DFT results

* orthorhombic AlRhCa (space group No. 62), spin-orbit: if heavy: linear response in r2SCAN r2SCAN e-ph coupling parameter λ (incl. SOC correction, if any) 0.38
* tetragonal Pd₄K₂P₃ (space group No. 119): r2SCAN with the coupling to phonons linear specific heat coefficient γel (r2SCAN, incl. any SOC correction) 45.19 mJ/(mol K²)